| Compound | Case | Theory | Remark | Zn 2p core-level shift (CLS) from the mean Zn binding energy in the pristine film [eV] |
|---|---|---|---|---|
| amorphous InGaZnO₄ | Zn atom (with a share of the trapped electrons; neighbours O at 1.96, 2.02 and 2.05 Å; nearest metal Ga at 2.34 Å; 2.4 Å from the defect) at interstitial H (charge -1; as a hydroxyl; nearest metals Zn at 2.4 Å, Zn at 2.5 Å, Zn at 2.6 Å, In at 2.6 Å and Ga at 2.8 Å) | r²SCAN ΔSCF | not checked against measurements; a learned potential made the glass; it may ionize in a larger cell; metals trap two of the electrons, and in HSE06 such forms are almost never as stable as charge +1; without the cell's charged background, about 0.2 eV higher per unit of positive charge | -0.35 |